Simulation summary

Task: estimate the PBEsol on r2SCAN+rVV10 geometries result for an isolated slab with 5 metal-atom layers built from bulk P42/nmc HfO$_2$ in the (101) orientation (indexed with a = 3.6 Å, b = 3.6 Å, c = 5.2 Å, coverage of 2 H$_2$O per 45 Å² on each surface) (remark: not checked against measurements).
Answer: ΔE$_{bulk}$ of the parent phase relative to the m-phase (P21/c) 134.8 meV per cation